- HfMo5CN5 (P3m1, trigonal), (11-20) biaxial strain, ε = -4.5%: DFT-PBEsol DOS within ~0.4 eV of E_F 0.390 states/eV per atom, strain-induced change in total energy 101.9 meV atom⁻¹, avg. in-plane stress (+ = tension) -36.34 GPa